{"compound": "HgS", "space_group": "P63mc", "system": "-1% uniaxial strain along [11-20]", "method": "SevenNet-l3i5 (machine-learned potential)", "ΔE vs. the undeformed cell [meV atom⁻¹]": 0.331, "tension-positive uniaxial stress [GPa]": -0.385}
{"compound": "GeO6Si2", "space_group": "No. 5", "method": "PBE+SOC", "average electron effective mass [m_e]": 0.57}
{"compound": "Br3PbTl", "space_group": "No. 221", "system": "on the lattice of KPbBr3", "method": "DFT-PBEsol", "avg. NN distance rNN [Å]": 3.174, "mean Tl-site bond distance (CN = 12) [Å]": 4.145}
{"compound": "AuInTe2", "space_group": "P3m1", "method": "PET-MAD-S 1.6 (machine-learned potential)", "cell volume per atom [Å3/atom]": 33.9}